We ran LC-ωPBE-D3(BJ)/SMD//B3LYP-D4 on the aqueous-phase H$_3$PO$_4$ attack that cleaves the Zr–O bond of the Zr-silicate model cluster Zr(OH)$_3$-OSi(OH)$_3$ (3 additional explicit water molecules, 1 M etchant, alternative to the lowest pathway found, incoming group binds to the metal first) (remark: this method missed its lab check; the metal has fewer neighbors than in many solids, so may react far more easily than its film; the metal may hold too few waters; ωB97M-V's barriers on metals are below measured ones; forms with a further bridge, which can be much lower, were left out) and found that its Gibbs energy barrier at 25 °C (largest rise from the reactants or any minimum reached first) is 52.4 kJ/mol.

We ran ωB97M-V/C-PCM//B3LYP-D4 on the Si-O bond-breaking step in wet etching of Ga silicate by aqueous HF plus H$_3$O⁺ (cluster model Si(OH)$_3$-OGa(OH)$_2$(H$_2$O)) (extra explicit H2O: 3, etchant: 1 mol/L, preassociated, mechanism: associative) (remark: this method missed its lab check; the metal has fewer neighbors than in many solids, so may react far more easily than its film; the metal may hold too few waters; forms with a further bridge, which can be much lower, were left out) and found that its Gibbs energy barrier at 25 °C (largest rise from the reactants or any minimum reached first) is 59.4 kJ/mol and its log10 of the Eyring rate per bond in s⁻¹ (25 °C, 1 mol/L of preassociated etchant) is 2.4.

When the aqueous oxidation of the Si-Si bond of Si(SiH3)(PH2)(OH)-SiH3 (a cluster model of silicon with phosphorus) by peracetic acid (3 further explicit waters, etchant at 1 mol/L, multistep oxidation) is calculated with ωB97M-V/SMD//B3LYP-D4 (remark: this method missed its lab check), the Gibbs energy barrier at 25 °C (largest rise from the reactants or any minimum reached first) is 88.5 kJ/mol, the log10 of the Eyring rate per bond in s⁻¹ (25 °C, 1 mol/L of etchant) is -2.7 and the log10 of the second-order Eyring rate constant per bond in L mol⁻¹ s⁻¹ (25 °C, dilute limit) is -2.7.

We ran r2SCAN-D4/SMD//B3LYP-D4 on aqueous-phase scission of the germanium–tellurium bond in GeH$_2$(OH)-TeGeH$_3$ (a molecular model for GeTe) by HBr (reactants plus 3 explicit H2O, preformed etchant complex conc. 1 M, direct non-adduct route) (remark: this method missed its lab check; the vibrations don't confirm a saddle) and found that its Gibbs energy barrier at 25 °C (largest rise from the reactants or any minimum reached first) is 63.3 kJ/mol and its log10 of the Eyring rate per bond in s⁻¹ (25 °C, 1 mol/L of preassociated etchant) is 1.7.

When the Si(NHSiH$_3$)$_2$F-NHSiH$_3$ + H2O reaction in aqueous solution (H$_2$PO$_4$⁻-assisted Si–N cleavage, silicon nitride cluster model) (with 3 extra explicit water molecules and 1 M etchant, via an associative route other than the lowest route identified) is calculated with r2SCAN-D4/SMD//B3LYP-D4 (remark: this method missed its lab check; ωB97M-V's Si-N barriers are far below those from measured etch rates), the Gibbs energy barrier at 25 °C (largest rise from the reactants or any minimum reached first) is 40.0 kJ/mol.

When Si(OH)$_3$–OSi(OH)$_3$ + H2O (aqueous Si–O cleavage, SiO$_2$ cluster model) (no further explicit waters, etchant at 1 mol/L, associative path) is calculated with ωB97M-V/C-PCM//B3LYP-D4 (remark: this method missed its lab check), the Gibbs energy barrier at 25 °C (largest rise from the reactants or any minimum reached first) is 138.5 kJ/mol and the log10 of the Eyring rate per bond in s⁻¹ (25 °C, in pure water) is -11.5.

We ran LC-ωPBE-D3(BJ)/SMD//B3LYP-D4 on the aqueous cleavage of the Hf-O bond of Hf(OH)3-OTi(OH)3 (a cluster model of doped or mixed HfO2) by HF2⁻ (with 3 extra explicit water molecules and 1 M etchant, route where the new group first attaches to the metal) (remark: this method missed its lab check; another path, with a much lower barrier, may be taken instead; the metal has fewer neighbors than in many solids, so may react far more easily than its film; the metal may hold too few waters; ωB97M-V's barriers on metals are below measured ones; forms with a further bridge, which can be much lower, were left out) and found that its Gibbs energy barrier at 25 °C (largest rise from the reactants or any minimum reached first) is 69.5 kJ/mol and its log10 of the Eyring rate per bond in s⁻¹ (25 °C, 1 mol/L of etchant) is 0.6.

When the aqueous oxidation of the Si-Si bond of Si(OSiH3)2(SiH3)-SiH3 (a cluster model of silicon under its native oxide) by H2O2 (3 further explicit waters, etchant at 1 mol/L, multistep oxidation) is calculated with LC-ωPBE-D3(BJ)/SMD//B3LYP-D4 (remark: this method missed its lab check), the Gibbs energy barrier at 25 °C (largest rise from the reactants or any minimum reached first) is 118.7 kJ/mol and the log10 of the Eyring rate per bond in s⁻¹ (25 °C, 1 mol/L of etchant) is -8.0.

We ran ωB97M-V/C-PCM//B3LYP-D4 on the aqueous cleavage of the Si-N bond of Si(OSi(OH)3)(OH)2-NHSiH3 (a cluster model of nitride with silica on it) by water (helped by H3PO4) (3 further explicit waters, etchant at 1 mol/L, an alternative to the lowest path found, associative path) (remark: this method missed its lab check; ωB97M-V's Si-N barriers are far below those from measured etch rates) and found that its Gibbs energy barrier at 25 °C (largest rise from the reactants or any minimum reached first) is 39.0 kJ/mol.

When the aqueous cleavage of the Al-N bond of [Al(OH)3-NH2]⁻ (a cluster model of AlN in an alkali) by HF with H3O⁺ (reactants plus 3 explicit H2O, preformed etchant complex conc. 1 M, incoming group attaches to the metal first) is calculated with ωB97M-V/C-PCM//B3LYP-D4 (remark: this method missed its lab check; the metal has fewer neighbors than in many solids, so may react far more easily than its film; the metal may hold too few waters; ωB97M-V's barriers on metals are below measured ones), the Gibbs energy barrier at 25 °C (largest rise from the reactants or any minimum reached first) is 23.6 kJ/mol and the log10 of the Eyring rate per bond in s⁻¹ (25 °C, 1 mol/L of preassociated etchant) is 8.7.

When the GeH(GeH$_3$)F–H + HF reaction in water (Ge–H cleavage, germanium cluster model) (3 extra explicit H2O, [etchant] = 1 M, associative pathway) is calculated with LC-ωPBE-D3(BJ)/SMD//B3LYP-D4 (remark: this method missed its lab check; ωB97M-V's barriers for Ge and SiGe are far above those from measured etch rates), the Gibbs energy barrier at 25 °C (largest rise from the reactants or any minimum reached first) is 130.6 kJ/mol and the log10 of the Eyring rate per bond in s⁻¹ (25 °C, 1 mol/L of etchant) is -10.1.

When the breaking of the silicon-silicon bond in Si(OH)F$_2$-SiH$_3$ (a molecular model of silicon) by the OH⁻ ion in water (with 3 extra explicit water molecules and 1 M etchant, via an associative route other than the lowest route identified) is calculated with r2SCAN-D4/SMD//B3LYP-D4 (remark: this method missed its lab check), the Gibbs energy barrier at 25 °C (largest rise from the reactants or any minimum reached first) is 49.9 kJ/mol.

When the breaking of the Zr-O bond in a cluster model of ZrO$_2$, Zr(OH)$_3$-OZr(OH)$_3$, by aqueous H$_2$O$_2$ along a pathway that preserves the latter's O-O bond (with 3 extra explicit water molecules and 1 M etchant, route where the new group first attaches to the metal) is calculated with ωB97M-V/C-PCM//B3LYP-D4 (remark: this method missed its lab check; the metal has fewer neighbors than in many solids, so may react far more easily than its film; the metal may hold too few waters; ωB97M-V's barriers on metals are below measured ones; forms with a further bridge, which can be much lower, were left out), the Gibbs energy barrier at 25 °C (largest rise from the reactants or any minimum reached first) is 78.1 kJ/mol and the log10 of the Eyring rate per bond in s⁻¹ (25 °C, 1 mol/L of etchant) is -0.9.

When the aqueous cleavage of the Si-N bond of Si(SiH3)(NH2)2-NHSiH3 (a cluster model of silicon-rich nitride) by acid hydrolysis with H3O⁺ (3 further explicit waters, etchant at 1 mol/L, associative path) is calculated with LC-ωPBE-D3(BJ)/SMD//B3LYP-D4 (remark: this method missed its lab check; probably overstates the barrier, as another protonated group would leave first; ωB97M-V's Si-N barriers are far below those from measured etch rates), the Gibbs energy barrier at 25 °C (largest rise from the reactants or any minimum reached first, even off the path) is 62.9 kJ/mol and the log10 of the Eyring rate per bond in s⁻¹ (25 °C, 1 mol/L of etchant) is 1.8.

When Si-Si bond cleavage in Si(OH)$_3$-SiH$_3$ (a cluster model of silicon) by F⁻ in aqueous solution (6 extra explicit H2O, [etchant] = 1 M, associative pathway) is calculated with r2SCAN-D4/SMD//B3LYP-D4 (remark: this method missed its lab check), the Gibbs energy barrier at 25 °C (largest rise from the reactants or any minimum reached first) is 49.0 kJ/mol and the log10 of the Eyring rate per bond in s⁻¹ (25 °C, 1 mol/L of etchant) is 4.2.

When the aqueous cleavage of the Si-N bond of Si(NH2)2-NH in the ring Si(NH2)2NH(SiH2NH) (a cluster model of silicon nitride) by water (in neat water with 3 additional explicit waters, associative route) is calculated with ωB97M-V/C-PCM//B3LYP-D4 (remark: this method missed its lab check; ωB97M-V's Si-N barriers are far below those from measured etch rates), the Gibbs energy barrier at 25 °C (largest rise from the reactants or any minimum reached first) is 77.7 kJ/mol and the log10 of the Eyring rate per bond in s⁻¹ (25 °C, in pure water) is -0.8.

When the aqueous oxidation of the Ge-Si bond of Ge(SiH3)F2-SiH3 (a cluster model of SiGe) by HO2⁻ (3 further explicit waters, etchant at 1 mol/L, multistep oxidation) is calculated with ωB97M-V/C-PCM//B3LYP-D4 (remark: this method missed its lab check; ωB97M-V's barriers for Ge and SiGe are far above those from measured etch rates), the Gibbs energy barrier at 25 °C (largest rise from the reactants or any minimum reached first, even off the path) is 59.5 kJ/mol and the log10 of the Eyring rate per bond in s⁻¹ (25 °C, 1 mol/L of etchant) is 2.4.

When the aqueous oxidation of the Si-Si bond of Si(GeH3)2(OH)-SiH3 (a cluster model of SiGe) by peracetic acid (3 further explicit waters, etchant at 1 mol/L, multistep oxidation) is calculated with r2SCAN-D4/SMD//B3LYP-D4 (remark: this method missed its lab check), the Gibbs energy barrier at 25 °C (largest rise from the reactants or any minimum reached first) is 65.5 kJ/mol and the log10 of the Eyring rate per bond in s⁻¹ (25 °C, 1 mol/L of etchant) is 1.3.

When the aqueous cleavage of the Si-Si bond of SiH3-SiH3 (a cluster model of silicon) by water (helped by HF) (3 further explicit waters, etchant at 1 mol/L, direct path with no adduct) is calculated with ωB97M-V/C-PCM//B3LYP-D4 (remark: this method missed its lab check), the Gibbs energy barrier at 25 °C (largest rise from the reactants or any minimum reached first) is 147.5 kJ/mol and the log10 of the Eyring rate per bond in s⁻¹ (25 °C, 1 mol/L of etchant) is -13.0.

We ran LC-ωPBE-D3(BJ)/SMD//B3LYP-D4 on aqueous-phase scission of the indium–oxygen bond in In(OH)$_2$(H$_2$O)-OIn(OH)$_2$(H$_2$O) (a molecular model for In$_2$O$_3$) by HF (with 3 extra explicit water molecules and 1 M etchant, route where the new group first attaches to the metal) (remark: this method missed its lab check; the metal has fewer neighbors than in many solids, so may react far more easily than its film; the metal may hold too few waters; ωB97M-V's barriers on metals are below measured ones; forms with a further bridge, which can be much lower, were left out) and found that its Gibbs energy barrier at 25 °C (largest rise from the reactants or any minimum reached first) is 53.7 kJ/mol and its log10 of the Eyring rate per bond in s⁻¹ (25 °C, 1 mol/L of etchant) is 3.4.

When Si–C acid hydrolysis by H$_3$O⁺(aq) in SiC or SiCO modeled as a Si(OH)$_3$-CH$_2$CH$_2$SiH$_3$ cluster (3 added explicit waters, c(etchant) = 1 mol/L, direct no-adduct path instead of the lowest path located) is calculated with LC-ωPBE-D3(BJ)/SMD//B3LYP-D4 (remark: this method missed its lab check; probably too high, as the hydronium must stay beside the bond), the Gibbs energy barrier at 25 °C (largest rise from the reactants or any minimum reached first) is 211.4 kJ/mol.

We ran ωB97M-V/C-PCM//B3LYP-D4 on HF$_2$⁻-mediated Si–O bond scission in the SiO$_2$ model cluster SiF$_3$-OSi(OH)$_3$ in water (with 3 extra explicit water molecules and 1 M etchant, via an associative route other than the lowest route identified) (remark: this method missed its lab check) and found that its Gibbs energy barrier at 25 °C (largest rise from the reactants or any minimum reached first) is 25.0 kJ/mol.

We ran LC-ωPBE-D3(BJ)/SMD//B3LYP-D4 on the aqueous oxidation of the Si-Si bond of Si(OH)3-SiH2BH3⁻ (a cluster model of boron-doped silicon) by H2O2 (3 further explicit waters, etchant at 1 mol/L, multistep oxidation) (remark: this method missed its lab check; a lower path may exist) and found that its Gibbs energy barrier at 25 °C (largest rise from the reactants or any minimum reached first) is 142.8 kJ/mol and its log10 of the Eyring rate per bond in s⁻¹ (25 °C, 1 mol/L of etchant) is -12.2.

We ran LC-ωPBE-D3(BJ)/SMD//B3LYP-D4 on the aqueous oxidation of the Si-Si bond of SiH(OSiH3)(SiH3)-SiH3 (a cluster model of silicon's native oxide) by H2O2 (3 further explicit waters, etchant at 1 mol/L, multistep oxidation) (remark: this method missed its lab check) and found that its Gibbs energy barrier at 25 °C (largest rise from the reactants or any minimum reached first) is 103.3 kJ/mol and its log10 of the Eyring rate per bond in s⁻¹ (25 °C, 1 mol/L of etchant) is -5.3.